Calculated properties

crystal  space group  case  method  remark  result
gaseous CuCp(PMe3)  -  name: (cyclopentadienyl)(trimethylphosphine)copper  G0W0@ωB97X-D3(BJ)//ωB97X-D3(BJ)  not checked against measurements  binding energy of occupied level 1, counted from the highest, with levels of like energy grouped 7.0 eV; binding energy of occupied level 2, counted from the highest, with levels of like energy grouped 8.4 eV; binding energy of occupied level 3, counted from the highest, with levels of like energy grouped 9.0 eV; binding energy of occupied level 4, counted from the highest, with levels of like energy grouped 9.5 eV; binding energy of occupied level 5, counted from the highest, with levels of like energy grouped 10.7 eV; binding energy of occupied level 6, counted from the highest, with levels of like energy grouped 12.1 eV
gaseous BiF2  -  name: bismuth difluoride  binary-encounter-Bethe (BEB) theory on G0W0 levels//ωB97X-D3(BJ)  not checked against measurements  total electron-impact ionization cross section at 10 eV 0.151 Å²; total electron-impact ionization cross section at 12 eV 0.380 Å²; total electron-impact ionization cross section at 15 eV 0.857 Å²; total electron-impact ionization cross section at 20 eV 2.19 Å²; total electron-impact ionization cross section at 30 eV 4.19 Å²; total electron-impact ionization cross section at 50 eV 5.96 Å²
gaseous NiCl2(PH3)  -  name: dichloro(phosphine)nickel  binary-encounter-Bethe (BEB) theory on G0W0 levels//ωB97X-D3(BJ)  not checked against measurements  maximum total ionisation cross section by electron impact 14.3 Å²; electron energy at the peak of the ionisation cross section 78 eV
C_i near the a-SiO₂/a-InGaZnO₄ interface  -  1.4 Å into the amorphous InGaZnO4 from interface 2, bonded to 1 Ga + 2 O at charge +2, bonded to 2 O + 1 Zn at charge 0, Fermi level at the VBM of amorphous InGaZnO4, against graphite  HISS  one site in one model; includes a wider rearrangement of the stack; the defect moves or rebonds away from this site; not converged with the cell's size; not checked against measurements  ΔE_f, charge state 0 2.09 eV
gas-phase dissociative electron attachment e⁻ + AlMe2(CH2tBu) → AlMe2 + CH2tBu⁻  -  -  CCSD(T)//ωB97X-D3(BJ)  not checked against measurements  minimum energy thermochemically required for the reaction at 0 K 3.26 eV
cubic Y2O3  Ia-3  Zn on Y's site, on the Y site with 6 O neighbours at a mean 2.28 Å, net spin 1 μB at charge -2 and 0 μB at charge -3  HSE06  it has rearranged away from the named sites; one charge is never the lowest (negative U); the host also self-traps holes; such values missed their lab check  0 K emission peak width (FWHM) for capture of a VBM hole by the -3 charge state 0.52 eV
reaction Ti(CH3)(Cp)* → Ti(Cp)* + CH3* on Si/Ti-terminated Ti5Si3(0001)  -  -  optB88-vdW//rev-vdW-DF2  this method puts whole depositions too far uphill; the program warned about an electronic state  surface reaction energy ΔE, each adsorbate in its own cell -0.84 eV
indium zinc oxide (amorphous, 1 In per 5 Zn)  -  H atom (of a hydroxyl; nearest O at 0.977 and 2.07 Å; its O has Zn at 2.04 Å (which has 4 O), Zn at 2.06 Å (4 O), Zn at 2.09 Å (4 O)) at interstitial H (charge -1; as a hydroxyl; nearest metals Zn at 2.4 Å, Zn at 2.4 Å, Zn at 2.5 Å, Zn at 2.6 Å and Zn at 2.6 Å)  HSE06 on r²SCAN geometries  such values missed their lab check, which had only other elements; a learned potential made the glass; it may ionize in a larger cell; metals trap two of the electrons, and in HSE06 such forms are almost never as stable as charge +1; includes a lasting rearrangement of the glass  C_Q (e²qQ/h) of ²H 0.260 MHz; asymmetry parameter η of the electric field gradient tensor 0.01
H-transfer step from adsorbed CH₃C(CH₂)O to the W(110) surface, CH₃C(CH₂)O* → CH₃C(CH)O* + H*  -  -  r²SCAN+rVV10//rev-vdW-DF2  not checked against measurements  surface reaction energy ΔE, each adsorbate in its own cell -0.73 eV
Si₄₄O₆₆ model of amorphous SiOₓ with x = 1.5  -  one Ar atom, at one cell's bottleneck, in a ring of 7 Si and 5 O atoms, centred 2.28 Å from the nearest atom of the undisturbed glass, closest contact Ar to O 2.66 Å, at the transition state  r²SCAN+rVV10  the glass is a bond-switching model; the top is approximate, as no saddle converged  net atomic charge on Ar (Bader) -0.02 e; maximum host-atom displacement 0.43 Å; strain energy E_strain of the host glass 0.53 eV
rock salt ZnO with Y on 12.5% of the cation sites and compensating vacancies on 6.25% of the cation sites  -  stress-free, one quasi-random Zn39Y6O48 cell  HSE06 on r²SCAN+rVV10 geometries  this method missed its lab check  calculated band-gap energy (counting any defect levels) 3.20 eV
diamond-cubic germanium  -  nearest-neighbor Al_Ge–In_Ge pair, net spin 1 μB at charge -1 and 0 μB at charge -2  HSE06 + one-dimensional multiphonon theory  the pair isn't bound at some charges; from an extrapolated curve; other routes probably dominate; such values missed their lab check badly, and real capture can be far faster  hole capture cross section by direct multiphonon emission at 300 K for the defect in charge state -2 5.6e-16 cm²; hole capture cross section by direct multiphonon emission at 150 K for the defect in charge state -2 3e-17 cm²; hole capture cross section by direct multiphonon emission at 450 K for the defect in charge state -2 2.6e-15 cm²; hole capture coefficient C_p at 300 K by direct multiphonon capture, initial charge state -2 1.1e-08 cm³/s; local Arrhenius activation energy of the cross-section for capturing a hole at charge -2, near 300 K 0.11 eV
Al₂O₃-on-GaN heterostructure with (0001) substrate orientation  -  Al atom (bonded to 4 O at 1.76 to 1.86 Å; 2.1 Å from the defect's centre; 2.2 Å into the amorphous Al2O3 from the interface at the Ga face (0001) of GaN) at an O vacancy with added 2 H (charge +2; 0.9 Å into the amorphous Al2O3 from the interface at the Ga face (0001) of GaN) in a stack  r²SCAN ΔSCF on HSE06 geometries  atoms' shifts narrowly missed their lab check; one small model of the interface; the glass has partly ordered; the frozen core made Al's shifts 12% off in test molecules  XPS binding-energy shift of Al 2p from the same atom's defect-free value 1.50 eV
o-hafnium dioxide  Pca2₁  nearest-neighbor C_O–Ta_Hf pair, in its lowest form at each charge  r2SCAN  its two charges lie on unlike sites or axes; not checked against measurements  (3+/−) CTL above the VBM 1.99 eV; linear pressure coefficient of ε(+3/-1) − E_VBM -2 meV/GPa; pressure coefficient of E_C − ε(+3/-1) 13 meV/GPa
gas-phase abstraction Rh(Me-amd)(CO)₂ + O → Rh(CH₃NC(CH₃)NCH₂)(CO)₂ + OH  -  Me-amd: N,N'-dimethylacetamidinate  ωB97X-D3(BJ)  -  q_Rh (Hirshfeld, product 1) 0.19 e; length of the newly formed O–H bond in the second product 0.98 Å; O–H Mayer bond order in the second product (new bond) 0.99; q_Hirshfeld(O) in product 2 -0.17 e
ordered Hf₀.₅Zr₀.₅O₂  Pc  nearest-neighbor W_Hf–Va_O pair, polar orthorhombic phase, Hf and Zr in alternate (001) planes, charge +1, spin 1/2, on the O site with 2 Hf and 2 Zr at a mean 2.19 Å, about C1 symmetry, nucleus: O with 1 W at 2.14 Å, 2 Zr at 2.16 to 2.23 Å, 1 Hf at 2.17 Å and 1 O at 2.45 Å, 2.14 Å from the atom with the most spin  DD-PBE0 on HSE06 geometries  -  isotropic hyperfine interaction with the oxygen-17 nucleus 2.47 MHz; anisotropic part b of the ¹⁷O hyperfine interaction (A∥ = a_iso + 2b) -3.25 MHz; ¹⁷O quadrupole coupling constant -3.27 MHz; spin density integrated over the atom's Voronoi cell 0.032 electrons
CuAu-type In₀.₅Ga₀.₅As  -  point defect Cr_Ga, net spin 3 μB at charge 0 and 4 μB at charge -1  HSE06  from an extrapolated curve; such barriers missed their lab check, and real ones can be far lower  E_b,p (classical, CC diagram, q = -1 before capture) 0.11 eV
(101)-oriented α-cristobalite SiO₂ with a single-silanol surface concentration of 4.9 × 10¹⁴ cm⁻²  -  C atom (in C6H18N3O3Zr; bonded to 2 H, N and O) of the adsorbed product of the step O-Zr(NMe2)3* + O3 → O-Zr(NMe2)2(NMeCH2-OOOH)* (earlier: Zr(NMe2)4 binds at O-H and loses NMe2 as HNMe2), coverage 0.61 per nm²  r²SCAN+rVV10  the product may have lower forms  C–H bond length 1.10 Å; C–N bond length 1.40 Å; C–O bond length 1.49 Å; Δz above the uppermost heavy atom of the adsorbate-free surface 2.9 Å
bare WC(0001), ending in W  -  ordered monolayer of the amine C12H27N (R-NH2 → RNH2*, R = dodecyl), 4.55 molecules per nm², 1 per cell  rev-vdW-DF2  -  gauche defect count of the molecular tails 0 per cell; average number of bonds to the surface 1 per molecule; N(molecule)–W(surface) bond length 2.33 Å
bare AlN(10-10)  -  band of the symmetric Si-C stretch of CH3 bonded to Si (mixed with the Al-N stretch of N bonded to three Al and Si; skeletal bend at Al bonded to four N; the higher in wavenumber of 2 such; one mode per cell) at the reacting site after the step SiMe3(NMe2) → SiMe3* + NMe2*, 0.9 nm² cell  PBEsol  the product may have lower forms; less sure, as it couples to atoms that were held  harmonic frequency 660 cm^-1
amorphous mixed oxide of indium, gallium and zinc in the atomic proportions 10:1:1  -  O atom (bonded to 4 In; 3.91 Å from the defect) at an O vacancy (charge +2; the missing O was bonded to 2 In and 1 Zn; nearest metals Zn at 1.7 Å, In at 2.5 Å, In at 2.6 Å, In at 3.4 Å and In at 3.5 Å)  r2SCAN  such values missed their lab check; a learned potential made the glass; the sign means little, as η is near 1  ¹⁷O quadrupole coupling C_Q (eQV_zz/h) 2.23 MHz; asymmetry parameter η of the electric field gradient tensor 0.95
the aqueous equilibrium [B(H3SiO4)(OH)2] + H2O ⇌ [B(H3SiO4)(OH)3]⁻ + H⁺  -  ligand, in any protonation state: silicate  PBE0-D3(BJ)/SMD//B3LYP-D4 with 12 explicit outer waters  the same calculation in ωB97M-V/SMD missed its lab check; the method's mean absolute error on like measurements is 2.2 log units  acid dissociation constant (pKa) at 25 °C 6.7
Rh (metallic rhodium)  Fm3̄m  kink in the [11̄0]-directed step bounding the (110) terrace, unreconstructed, from the vicinal (15 17 -3) surface with kinks 8.0 Å apart and terraces 10.1 Å wide, for the Rh atom with 6 neighbours within 3.20 Å  PBEsol  -  displacement Δz from the ideal bulk site along the outward normal of the vicinal surface -0.16 Å; mean bond strain with respect to the bulk crystal -2.9 %; ε_d − E_F (occupied states only) -2.22 eV
SiHI2 adsorbed on Si-terminated Mo3Si(110) precovered with 11.8 Si per nm²  -  1.35 nm² cell  r²SCAN+rVV10//rev-vdW-DF2  the same calculation in rev-vdW-DF2 missed its lab check on clean surfaces  E_form (ref. HI(g), SiH₄(g), H₂(g)) -2.62 eV
uncovered (110) surface of TiO₂ with the rutile structure  -  ordered monolayer of the carboxylic acid C19H38O2 (R-COOH → RCOO* + H*, R = octadecyl, H* on a surface anion), 3.49 molecules per nm², 2 per cell  rev-vdW-DF2  this kind of calculation missed its lab check; sensitive to the slab's thickness; such tilts were far too large  average tail tilt angle from the surface normal 52 deg
gas-phase exchange Pt(CH₃)₂(cod) + SiCl₄ = Pt(CH₃)(cod)Cl + SiCl₃CH₃  -  cod: 1,5-cyclooctadiene  ωB97X-D3(BJ)  -  new Pt–Cl bond length in the first product 2.31 Å; BO_Mayer(Pt–Cl) of the new bond in product 1 0.78; q_Pt (Hirshfeld, product 1) 0.39 e; length of the newly formed Si–C bond in the second product 1.84 Å; Si–C Mayer bond order in the second product (new bond) 1.18; q_Hirshfeld(Si) in product 2 0.36 e
Si(CH₃)₃(OSi(OH)₃) + HF → Si(OH)(CH₃)₃ + SiF(OH)₃ (in water)  -  undissociated molecules at 1 mol/L in pure water, no explicit solvent  r²SCAN-D4/SMD//B3LYP-D4  checked against only a few measurements; the continuum hydrates HF too weakly  reaction free energy at 25 °C -31.7 kJ mol⁻¹
an adlayer of C2H5 on Al-terminated D023-ZrAl3(110)  -  1.47 nm² cell  rev-vdW-DF2  not checked against measurements  average formation energy per adsorbate with respect to CH₄ and H₂ gases, 0.7 adsorbates/nm² 0.95 eV; average formation energy per adsorbate with respect to CH₄ and H₂ gases, 2.0 adsorbates/nm² 0.92 eV; average formation energy per adsorbate with respect to CH₄ and H₂ gases, 4.1 adsorbates/nm² 0.97 eV; average formation energy per adsorbate with respect to CH₄ and H₂ gases, 4.8 adsorbates/nm² 0.99 eV; average formation energy per adsorbate with respect to CH₄ and H₂ gases, 5.4 adsorbates/nm² 1.06 eV; average formation energy per adsorbate with respect to CH₄ and H₂ gases, 6.1 adsorbates/nm² 1.14 eV
hydroxylated α-Al2O3(0001), with 15.3 bridging OH per nm²  -  C atom (bonded to 3 H and N; one of 6 alike) of intact adsorbed Ga(NMe2)3, coverage 0.73 per nm²  PBEsol ΔSCF on r²SCAN+rVV10 geometries  not checked against measurements  core-level C 1s binding-energy shift (relative to C bonded to 3 H and N in gaseous Ga(NMe2)3) -1.27 eV
4H-carborundum  -  nearest-neighbor Al_Si–Va_C pair, on the hexagonal site of Si and the quasi-cubic site of C, net spin 0 μB at charge -1 and 1 μB at charge -2, in a metastable form at charge -1  HSE06  the spin is unsure; a lower electronic state was found; such barriers missed their lab check, and real ones can be far lower  classical barrier for electron capture at charge state -1 (configuration-coordinate diagram) 0.09 eV; activation barrier for capture of an electron at charge -1, Marcus model 0.09 eV
complex of one oxygen vacancy and 2 hydrogen atoms near the interface of amorphous Al₂O₃ with the β-Ga₂O₃(2̄01) substrate  -  3.3 Å into the β-Ga2O3 from interface 1  TASK  one site in one model; one charge is only metastable; the passivant doesn't stay bonded at the defect; includes a wider rearrangement of the stack; its depth differs with its charge; the same calculation in HSE06 missed its lab check  (+3/+2) CTL referenced to the VBM of β-Ga₂O₃ -1.75 eV
magnesium on Mo sites in the tetragonal MoSi₂(110) / Ti-terminated TiN(111) coincidence interface  -  substituting on the most open Mo site, one solute atom per 0.71 nm², matched at 4:9 surface cells, rotated by 0.1°, TiN strained by 0.9% and 0.6%  r2SCAN  not checked against measurements; an idealized interface, with no sites tried inside the TiN  energy of the segregated solute minus that of the solute on a substitutional site in bulk MoSi₂ -1.36 eV